1. reaction Mo(HN(CH3)2)(N(CH3)2)2(NH)* → Mo(N(CH3)2)2(NH)* + HN(CH3)2* on Mo/N-terminated β-Mo2N(001): RPBE//rev-vdW-DF2 (remark: the barrier may be too low, as DFT didn't follow the whole path) Ea from the adsorbed reactant 0.50 eV
2. reaction Ti(CH3CH(CH3)O)(NH2)* → Ti(CH3CH(CH3)O)* + NH2* on N/Ti-terminated TiN(100): r2SCAN+rVV10//rev-vdW-DF2 (remark: the same calculation in rev-vdW-DF2 missed its lab check) Ea from the adsorbed reactant 2.08 eV
3. Mo–N bond cleavage in adsorbed MoN on Mo(110), leaving Mo* and N*: r2SCAN+rVV10//rev-vdW-DF2 (remark: the same calculation in rev-vdW-DF2 missed its lab check) Ea from the adsorbed reactant 0.50 eV
4. elementary step Ta(NH2)F2(ad) → TaF2(ad) + NH2(ad) on ε-TaN(10-11) terminated by N atoms: optB88-vdW//rev-vdW-DF2 (remark: the same calculation in rev-vdW-DF2 missed its lab check) Ea from the adsorbed reactant 0.56 eV
5. the reaction CH2CNHC* → CH2CNC* + H* on Ru(0001): rev-vdW-DF2 (remark: this method missed its lab check) Ea from the adsorbed reactant 1.23 eV
6. reaction CO* → C* + O* on Mo/Si-terminated tetragonal MoSi2(110): RPBE//rev-vdW-DF2 (remark: a much lower path may exist) Ea from the adsorbed reactant 2.04 eV, ETS relative to the gas-phase reactant 0.42 eV
7. the reaction CH4* → CH3* + H* on Ir(111) precovered with 5.8 I per nm², 1.03 nm² cell: r2SCAN+rVV10//rev-vdW-DF2 (remark: the same calculation in rev-vdW-DF2 missed its lab check on clean surfaces' barriers) Ea from the adsorbed reactant 0.80 eV, reverse activation barrier from the separately adsorbed products 0.87 eV, ETS relative to the gas-phase reactant 0.51 eV, transition-state energy relative to that on the clean surface, both referenced to the gas phase 0.20 eV
8. *CH3C(CH)CH2 → *CH3C(CH)CH + *H on the Al/Sc-terminated Al3Sc(111) facet: optB88-vdW//rev-vdW-DF2 (remark: the same calculation in rev-vdW-DF2 missed its lab check) Ea from the adsorbed reactant 0.48 eV
9. Al(N(CH3)2)3F* → Al(N(CH3)2)3* + F* on the Al-terminated γ-TiAl(110) surface: r2SCAN+rVV10//rev-vdW-DF2 (remark: the same calculation in rev-vdW-DF2 missed its lab check; the slab's lower magnetic state isn't used) Ea from the adsorbed reactant 0.70 eV
10. Rh(CH2CHCHCH2)_ads → Rh_ads + CH2CHCHCH2_ads on rhodium (111): r2SCAN+rVV10//rev-vdW-DF2 (remark: the same calculation in rev-vdW-DF2 missed its lab check; the saddle has no imaginary mode on a rigid slab; the slab's lower magnetic state isn't used) Ea from the adsorbed reactant 0.41 eV
11. cleavage of hydrogen from surface-bound CH3N(CH2)CHCH(CH3)O, with CH3CH(O)CHN(CH2)CH2 and H both staying adsorbed, on NiSi2(111) terminated by silicon: optB88-vdW//rev-vdW-DF2 (remark: the same calculation in rev-vdW-DF2 missed its lab check; the barrier may be too low, as DFT didn't follow the whole path) Ea from the adsorbed reactant 0.85 eV
12. the reaction SiHCl2* → SiCl2* + H* on Si-terminated IrSi(011) (axes b < a < c): RPBE//rev-vdW-DF2 (remark: a lower path, on which other bonds change too, may exist) Ea from the adsorbed reactant 0.43 eV
13. reaction Al(CH3CH(CH2)CH3)2(iPr-amd)* → Al(CH3CH(CH2)CH3)2* + iPr-amd* on Al/Co-terminated CoAl(110), iPr-amd: N,N'-diisopropylacetamidinate: optB88-vdW//rev-vdW-DF2 (remark: the same calculation in rev-vdW-DF2 missed its lab check) Ea from the adsorbed reactant 0.35 eV, ETS relative to the gas-phase reactant -1.10 eV
14. C2H6_ads → 2 CH3_ads on HfSi(210) (Si termination, b < c < a): RPBE//rev-vdW-DF2 Ea from the adsorbed reactant 2.89 eV, ETS relative to the gas-phase reactant 2.95 eV
15. reaction Al(C2H5)2(acac)* → Al(C2H5)2* + acac* on Al-terminated RuAl(100), acac: acetylacetonate: rev-vdW-DF2 (remark: this method missed its lab check; only an estimate, as no saddle converged) Ea from the adsorbed reactant 1.90 eV, ETS relative to the gas-phase reactant -0.82 eV
16. CH2CHCC(a) → CHCHCC(a) + H(a) on the Cu(111) facet: RPBE//rev-vdW-DF2 Ea from the adsorbed reactant 1.71 eV